Crystal & Space group & System & measured & Functional & Remark & Result \\
\hline
tetragonal CaGa2Ni2 & P4/nmm & - & - & hybrid DFT (HSE06) & - & calculated band gap 0.00 eV \\
ScMn6Sn6 & P6/mmm & Sb substituting for Sn (site 3 of 3), 1 in 18 & - & DFT (r2SCAN) & doubtful & ΔE_sub -0.21 eV \\
tetragonal In2PdZr & P4/mmm & (1 1 0) face, d_slab = 4.5 Å & - & DFT (r2SCAN) & - & mean nearest-neighbor separation 2.836 angstrom; vertical distance between the film's topmost and bottommost nuclei 2.369 angstrom; minimum nearest-neighbour distance 2.776 angstrom \\
IrCo3Ni2 & P3m1 & (11-20) surface, 7.7 Å film & - & HISS & - & DOS near E_F (about ±0.2 eV) 0.173 states/eV per atom; electron spin polarization in an energy window around E_F 23.84 % \\
Au3Sb2 & - & (0001) film, thickness t ≈ 8 Å & - & DFT (r2SCAN) & doubtful & work function 4.44 eV \\
AgTl2CrCl6 & C2/m & (010) surface, 13.8 Å film & - & DFT (PBEsol) & - & maximum local spin moment 2.720 μB \\
monoclinic Ba5Bi2O2 & C2/m & (0 0 1) face, d_slab = 15.5 Å & - & DFT (PBEsol) & - & ionization energy 2.64 eV \\
orthorhombic IrO7Y3 & Cmcm & - & - & HISS & - & magnetic moment 0.18 μ_B/atom \\
monoclinic ordered Zr0.5Ti0.5NbI6 & C2/m & - & - & r2SCAN+D3(BJ) & - & maximum local spin moment 0.925 μB; alloy formation enthalpy from the P-31m parent compounds ZrNbI6 and TiNbI6 2.229 meV per atom \\
HfTiSe4 & C2/m & sheet, 1 layer & - & r2SCAN+D3(BJ) & - & calculated band gap 0.20 eV \\
Ba2NiZn & R3m & (11-20) surface, 6.5 Å film & - & DFT (r2SCAN) & - & mean nearest-neighbor separation 2.777 angstrom; vertical distance between the film's topmost and bottommost nuclei 4.623 angstrom; minimum nearest-neighbour distance 2.331 angstrom \\
triclinic KC2N5H4O6 & P1 & - & - & SCAN+rVV10 & doubtful & electron band mass 4.11 m₀ \\
tetragonal Si4VW & P4/mmm & substitutional gallium impurity at the silicon site (next to 5 Si, 1 V and 4 W), site fraction 1/16 & - & r2SCAN-L & - & DOS near E_F (about ±0.4 eV) 0.333 states/eV per atom \\
scheelite zirconium germanate & - & (1 0 1) face, d_slab = 8.8 Å & - & DFT (PBEsol) & - & CBM depth below vacuum 2.84 eV \\
cubic CsRbTe & F-43m & neutral cesium vacancy, supercell of 24 atoms & - & SOGGA & - & total magnetic moment per cell 0.999 μB; maximum local spin moment 0.068 μB \\
FeAg5PdCu2 & Fmm2 & - & - & MACE-MPA-0 (machine-learned potential) & - & transverse sound velocity v_t of the polycrystalline aggregate 1.900 km s⁻¹; elastic Debye temperature θ_D 253.1 K \\
hexagonal Mg7RuY3 & P6_3/mmc & substitutional nickel impurity at the ruthenium site, site fraction 1/4 & - & vdW-DF2 & - & ΔE_sub 0.19 eV \\
tetragonal ordered ZnS0.25Se0.5Te0.25 & I-4 & neutral zinc antisite on the sulfur site, supercell of 32 atoms & - & HSE12 & doubtful: a hybrid seldom loses a moment, so this one has probably kept a false state from its start & calculated widest DOS gap near the Fermi level E_F 1.622 eV; calculated E_gap (HOMO-LUMO) 0.000 eV; total magnetic moment per cell 0.000 μB; maximum local spin moment 0.000 μB \\
A15 InNb3 & - & substitutional manganese impurity at the niobium site, site fraction 1/24 & - & PET-OMat-S (machine-learned potential) & - & ΔE_sub 0.36 eV \\
rhombohedral palladium & R-3m & (0001) face, d_slab = 4.5 Å & Pd (fcc, Fm-3m): work function 5.12 eV & DFT (r2SCAN) & - & work function 5.24 eV \\
triclinic Au4BiIn10 & P-1 & neutral bismuth antisite on the gold site (site 2 of 2), supercell size: 30 atoms, reference: pure elements & - & DFT-LDA & doubtful: it includes the strain energy of another functional's geometry & formation energy 1.00 eV \\
orthorhombic CoTaTe5 & Cmcm & - & - & r2SCAN+rVV10 & - & V/N 26.0 A^3/atom \\
tetragonal MgRbSb & P4/nmm & (1 0 0) face, d_slab = 7.3 Å & - & DFT (PBEsol) & - & surface energy 0.47 J/m2 \\
Cu2GeS3 & Imm2 & Si substituting for Ge, 1 in 5 & - & DFT (PBEsol) & - & DOS near E_F (about ±0.4 eV) 0.141 states/eV per atom \\